First-principles data

silicon vacancy close to the Si(001)/HfO2 interface, 4.6 Å into the Si from interface 2, the lower (001) face of Si against HfO2, at a site bonded to 4 Si
functional: HISS
remark: one site in one model; a nearby site is lower; a lower state of another sort isn't counted; the defect moves or rebonds away from this site; not converged with the cell's size; the same calculation in HSE06 missed its lab check
effective Hubbard correlation energy U of the defect at charge 0: 0.87 eV
effective Hubbard correlation energy U of the defect at charge -1: 0.28 eV

amorphous In-Ga-Zn oxide (In:Ga:Zn = 10:1:1), O atom (bonded to 4 In at 2.11 to 2.39 Å), defect-free, quenched sample 5
functional: r²SCAN
remark: such values missed their lab check; a learned potential made the glass
C_Q(¹⁷O): 4.14 MHz
electric-field-gradient (EFG) asymmetry η: 0.34

Hf0.5Zr0.5O2 in space group Pca2₁ (No. 29), clamped to the polar phase's (101) plane at -1% biaxial strain, in its own lowest orientation, one quasi-random Hf16Zr16O64 cell
functional: DFT-LDA
remark: not checked against measurements
calculated band gap: 4.1 eV

Ta [Im-3m, no. 229], random substitution of tantalum by argon, 3.0 per 100 lattice sites
functional: GGA-PBEsol
remark: many defects may have changed form on relaxing
d_min(Ar–Ar): 2.58 Å
minimum Ar–Ta nearest-neighbor distance: 2.51 Å
d_min(Ta–Ta): 2.68 Å

Si dangling bond back-bonded to three O atoms near the interface of SiO2 on Si0.75Ge0.25(110) strained to Si, 4.3 Å into the amorphous SiO2 from interface 2, total charge 0, reaction: Si-H + NH3 → Si-NH2 + H2
functional: r2SCAN+rVV10
remark: one path at one site in one model; an end point may not be fully relaxed; may include a change elsewhere in the stack; more than one step, with one saddle converged; the path dips below its end; not checked against measurements
reverse energy barrier: 1.54 eV

corundum (Al2O3), mercury atom occupying an aluminum lattice site (HgAl), net spin 0 μB at charge -1 and 1 μB at charge -2
functional: HISS
ΔQ (-1/-2): 2.17 amu^½ Å
ΔR_max between charge states -1 and -2: 0.13 Å

Ru(acac)3 adsorbed on Al-terminated RuAl(100) precovered with 14.9 Al per nm², 1.61 nm² cell, acac: acetylacetonate
functional: r2SCAN+rVV10//rev-vdW-DF2
remark: the same calculation in rev-vdW-DF2 missed its lab check on clean surfaces; the layer is metastable
adsorbate binding energy (negative = attractive): -4.08 eV

the reaction SiCl* → Cl* + Si* on Ni-terminated δ-Ni2Si(100) (axes b < a < c) precovered with 15.3 Si per nm², 1.05 nm² cell
functional: harmonic transition-state theory on rev-vdW-DF2
remark: this method missed its lab check on clean surfaces' barriers; the surface itself rearranges; the barrier may be too high, as the path starts above the reactants' lowest state
log10 of the forward rate constant in s⁻¹ at 200 °C: 4.5
log10 of the forward rate constant in s⁻¹ at 300 °C: 6.0
log10 of the forward rate constant in s⁻¹ at 400 °C: 7.1

amorphous indium-gallium oxide (1:5 In:Ga), Ga atom (bonded to 4 O; 2.38 Å from the defect) at an O vacancy (charge +2; the missing O was bonded to 3 Ga; nearest metals Ga at 1.4 Å, Ga at 2.2 Å, Ga at 2.4 Å, Ga at 3.4 Å and Ga at 3.5 Å)
functional: LAK on r2SCAN geometries
remark: such values missed their lab check; a learned potential made the glass; the structure isn't a minimum in HSE06; includes a lasting rearrangement of the glass
⁷¹Ga quadrupole coupling C_Q (eQV_zz/h): 35.2 MHz

gaseous AsH2(NEt2), name: (diethylamino)arsine
functional: binary-encounter-Bethe (BEB) theory on G0W0 levels//ωB97X-D3(BJ)
remark: this method missed its lab check
total electron ionization (EI) cross-section maximum: 19.3 Å²

TiSi [Pnma], interstitial S, under 1 bar of S2, if no compound forms
functional: PBEsol on rescaled r2SCAN geometries
remark: not checked against measurements
log10 of the sulfur solubility (atoms per host atom) at 100 °C: -29.7
log10 of the sulfur solubility (atoms per host atom) at 400 °C: -18.9
log10 of the sulfur solubility (atoms per host atom) at 800 °C: -13.8

amorphous SiO2 with 4.1 OH per nm², those unreacted O-H bonds that were held in place (4 per cell) around the step O-H* + SiPh(OMe)3 → O-SiPh(OMe)2* + MeOH, 1.5 nm² cell
functional: finite-field PBEsol
remark: not checked against measurements; one small patch, and a learned potential made the glass; the product may have lower forms; each bond is taken as a local mode
ΣI_IR of their stretches (after the step, E ∥ surface normal): 46 km/mol

the aqueous conversion of [La(HO2)2(OH)(H2O)3] (roughly dodecahedral, singlet, ligand bound by 2 O and 2 OH, protonated at coordinated O ×2) to [La(HO2)2(OH)(H2O)4] (dodecahedral, singlet, ligand bound by 2 O and 1 OH, protonated at O and coordinated O), balanced by liquid water; ligand, in any protonation state: peroxide
functional: r2SCAN-D4/SMD//B3LYP-D4 with no outer waters
remark: not checked against measurements
standard free energy change ΔG° at 25 °C: 15.1 kJ/mol

orthorhombic Pmc2₁ MgZnO2 with Nb at 1.3×10²¹ cm⁻³ on 6.25% of Zn sites, ordered alloy, periodic array of neutral dopants, at the undoped r2SCAN lattice, no spin-orbit coupling
functional: TASK on r2SCAN geometries
remark: the same calculation in HSE06 missed its lab check
calculated shift in bandgap energy from the undoped to the doped crystal (host-like band edges): -0.045 eV

In-Ga-Zn oxide (amorphous, 3:2:1 metal atomic ratio), O atom (of a hydroxyl; neighbours Ga at 1.87 Å (which has 4 O), In at 2.18 Å (6 O); H at 1.028 Å; 1.03 Å from the defect) at interstitial H (charge +1; as a hydroxyl; nearest metals Ga at 2.3 Å, Zn at 2.5 Å, Ga at 2.7 Å, In at 2.7 Å and Ga at 3.0 Å)
functional: r²SCAN
remark: not checked against measurements; a learned potential made the glass; without the cell's charged background, about 0.2 eV higher per unit of positive charge; with the core hole its sign may differ
initial-state O 1s core-level binding energy shift relative to the O average in the defect-free film: 0.50 eV
O 1s BE shift (initial state only, same atom, defective minus pristine): 0.51 eV

AuAl2 [Fm-3m, no. 225], niobium atom occupying an aluminum lattice site (NbAl), rich limits set by the pure elements or spontaneous vacancies, ignoring other compounds
functional: r²SCAN
remark: not checked against measurements
defect formation energy of dissolved Nb, Au-rich chemical potentials, bulk Nb reference: 0.98 eV
defect formation energy of dissolved Nb, Al-rich chemical potentials, bulk Nb reference: 1.71 eV